DFT results

1. YS₂ (space group C2/m, monoclinic): DFT-r2SCAN elastic shear modulus 32.9 GPa, E-modulus 86.2 GPa, lateral contraction ratio ν 0.31, crystal density 3.69 g/cm3, bulk modulus under hydrostatic loading 74.3 GPa, universal anisotropy index A^U 0.91; vs experiment: YS2 (phase not stated): density = 4.35 g/cm³ (x-ray)
2. Sc2GeN (space group P63/mmc): DFT-r2SCAN elastic shear modulus 88.4 GPa, E-modulus 216 GPa, lateral contraction ratio ν 0.22, crystal density 4.78 g/cm3, bulk modulus under hydrostatic loading 131 GPa, universal anisotropy index A^U 0.01
3. Y6SnTe2Se3 (space group C2/m): r²SCAN+rVV10 elastic shear modulus 41.7 GPa, E-modulus 105 GPa, lateral contraction ratio ν 0.26, crystal density 5.99 g/cm3, bulk modulus under hydrostatic loading 72.8 GPa, universal anisotropy index A^U 1.6
4. C₉H₇N₅ (space group P1̄, triclinic): r²SCAN+rVV10 elastic shear modulus 5.1 GPa, E-modulus 13.5 GPa, lateral contraction ratio ν 0.33, crystal density 1.49 g/cm3, bulk modulus under hydrostatic loading 12.7 GPa, universal anisotropy index A^U 3.5
5. BaY₂Si₂O₇F₂ (space group P1̄, triclinic): DFT-r2SCAN elastic shear modulus 53.6 GPa, E-modulus 135 GPa, lateral contraction ratio ν 0.26, crystal density 4.63 g/cm3, bulk modulus under hydrostatic loading 87.2 GPa, universal anisotropy index A^U 0.96
6. Sr₄Zn₃Ga (space group Pmm2, orthorhombic): DFT-r2SCAN elastic shear modulus 13.3 GPa, E-modulus 34.5 GPa, lateral contraction ratio ν 0.30, crystal density 4.10 g/cm3, bulk modulus under hydrostatic loading 28.2 GPa, universal anisotropy index A^U 0.80
7. Sn₃O₄ (space group P2₁/c, monoclinic): r²SCAN+rVV10 elastic shear modulus 34.6 GPa, E-modulus 81.5 GPa, lateral contraction ratio ν 0.18, crystal density 6.17 g/cm3, bulk modulus under hydrostatic loading 33.5 GPa, universal anisotropy index A^U 2.6
8. Ba₄Pt₂CuZn (space group P6̄m2, hexagonal): r²SCAN+rVV10 elastic shear modulus 6.9 GPa, E-modulus 18.7 GPa, lateral contraction ratio ν 0.36, crystal density 6.08 g/cm3, bulk modulus under hydrostatic loading 20.2 GPa, universal anisotropy index A^U 6.1
9. BiMnSnO₆ (space group Pc, monoclinic): r²SCAN+U elastic shear modulus 70.5 GPa, E-modulus 186 GPa, lateral contraction ratio ν 0.32, crystal density 7.30 g/cm3, bulk modulus under hydrostatic loading 159 GPa, universal anisotropy index A^U 1.7
10. Ca₃Ni₂Ga₃ (space group Cmcm, orthorhombic): DFT-r2SCAN elastic shear modulus 24.6 GPa, E-modulus 64.4 GPa, lateral contraction ratio ν 0.31, crystal density 4.49 g/cm3, bulk modulus under hydrostatic loading 55.6 GPa, universal anisotropy index A^U 0.58
11. Ca3Ga (space group P21/m): DFT-r2SCAN elastic shear modulus 11.8 GPa, E-modulus 30.2 GPa, lateral contraction ratio ν 0.28, crystal density 2.26 g/cm3, bulk modulus under hydrostatic loading 23.0 GPa, universal anisotropy index A^U 1.3
12. C₂H₆N₄O (space group P2₁/c, monoclinic): r²SCAN+rVV10 elastic shear modulus 8.1 GPa, E-modulus 21.4 GPa, lateral contraction ratio ν 0.32, crystal density 1.51 g/cm3, bulk modulus under hydrostatic loading 15.0 GPa, universal anisotropy index A^U 3.1
13. Pt7InAs2 (space group I4/mmm): DFT-r2SCAN elastic shear modulus 58.4 GPa, E-modulus 160 GPa, lateral contraction ratio ν 0.37, crystal density 16.3 g/cm3, bulk modulus under hydrostatic loading 197 GPa, universal anisotropy index A^U 0.84
14. MgCoPd₆ (space group P4/mmm, tetragonal): DFT-r2SCAN elastic shear modulus 45.7 GPa, E-modulus 125 GPa, lateral contraction ratio ν 0.37, crystal density 10.2 g/cm3, bulk modulus under hydrostatic loading 155 GPa, universal anisotropy index A^U 2.2
15. MnRuRhSi (space group F4̄3m, cubic): DFT-r2SCAN elastic shear modulus 116 GPa, E-modulus 299 GPa, lateral contraction ratio ν 0.29, crystal density 9.20 g/cm3, bulk modulus under hydrostatic loading 240 GPa, universal anisotropy index A^U 0.02
16. NbNi₄Zn₃ (space group R3̄m, rhombohedral): DFT-r2SCAN elastic shear modulus 36.6 GPa, E-modulus 103 GPa, lateral contraction ratio ν 0.40, crystal density 8.83 g/cm3, bulk modulus under hydrostatic loading 177 GPa, universal anisotropy index A^U 27